[DFT-HSE06] scheelite-type PbWO4 (I41/a): a = 5.500 Å, cell length c = 12.116 Å [experimental value: a = 5.44, c = 12.01 Å (tetragonal)]
[r2SCAN+D3] ordered Ba₀.₉Sr₀.₁TiO₃ (P4, #75) (remark: of the electrons alone, at long wavelengths): n = 2.36, refractive index anisotropy (Δn) = 0.125